DFT results

Q: What does r²SCAN give for Mo<sub>2</sub>W<sub>5</sub>V (I4/mmm)?
A: The bulk modulus B<sub>0</sub> is 296 GPa.

Q: What does r²SCAN+rVV10 give for Ag<sub>2</sub>TmErTe<sub>4</sub> (Cmm2)?
A: The electron effective mass along [001] is 0.28 mₑ, the effective electron mass in the b direction is 0.76 mₑ and the electron effective mass along a is 1.1 mₑ.